[LDA] cubic Cr6AlP [Pm-3, No. 200], copper replacing chromium (CuCr), 1 in 24: near-Fermi-level density of states (DOS, window half-width ≈ 0.4 eV) = 0.763 states/eV per atom
[r2SCAN+SOC] alpha-WP2, strontium replacing tungsten (SrW), 1 in 12: substitution energy = 3.1 eV
[WC] orthorhombic CsCNSe(010) surface [Pnma, No. 62], 9.5 Å film: E_vac − E_VBM = 5.0 eV
[HSE06] AlB2-type MoB2: near-Fermi-level density of states (DOS, window half-width ≈ 0.4 eV) = 0.394 states/eV per atom
[r²SCAN] hexagonal ScAg3Al2 [P6_3/mmc, No. 194], neutral aluminum on the scandium site (AlSc), 36-atom cell, from the pure elements: E_f = 1.9 eV
[HSE06] trigonal TaWN2(11-20) surface [P3m1, No. 156], 4.5 Å film (remark: doubtful: the cells may differ in a second way, such as a distortion that only some of them made, so their differences needn't come from the stated change): near-Fermi-level density of states (DOS, window half-width ≈ 0.2 eV) = 0.185 states/eV per atom
[r²SCAN] tetragonal Pd5SnSe [P4/mmm, No. 123], germanium replacing tin (GeSn), 1 in 4: near-Fermi-level density of states (DOS, window half-width ≈ 0.4 eV) = 0.551 states/eV per atom
[PBEsol] ScTeI, 2D form: E_vac − E_VBM = 5.1 eV
[r²SCAN] tetragonal TaPd5Al4(101) surface [P4/mmm, No. 123], 8.7 Å film: average nearest-neighbour interatomic distance = 2.566 Å, film thickness (nucleus to nucleus) = 8.433 Å, minimum interatomic distance = 2.520 Å
[r²SCAN] Ru2RhNi2Al5 [P4mm], (110) surface, 4.2 Å film: electron work function = 4.8 eV
[SevenNet-l3i5 (machine-learned potential)] tetragonal CaAg2GeSi(100) surface [I4mm, No. 107], 8.5 Å film: E_surf = 0.8 J/m²
[PET-OMAD-S (machine-learned potential)] hexagonal LaZnSi [P-6m2, No. 187], silver replacing zinc (AgZn), 1 in 8: substitution energy = 0.1 eV
[HISS] monoclinic Ta2Pt4Ni3(001) surface [C2/m, No. 12], 7.5 Å film (remark: doubtful: it includes the strain energy of another functional's geometry): E_surf = 2.6 J/m²
[HSE12s] rhombohedral CsRb2Ag3Bi2 [R-3m, No. 166], platinum replacing silver (PtAg), 1 in 12: calculated widest band gap in the vicinity of the Fermi level = 0.672 eV, net spin magnetisation per cell = 1 μB, highest spin moment of any atom = 0.285 μB
[r²SCAN] ZnO, beryllium replacing zinc (BeZn), 1 in 18: a-axis lattice constant = 3.209 Å, unit cell dimension c = 5.180 Å, average distance from the impurity site to the 4 nearest atoms = 1.704 Å, ΔV_atom/V_atom = -2.808 %
[r²SCAN] orthorhombic TiNi5 [Cmmm, No. 65]: calculated band gap = 0.0 eV